Computed values

DFT-HSE06 predicts that Sc$_2$AgF$_8$ (C2/m, no. 12) has a volume of 12.9 Å³ per atom.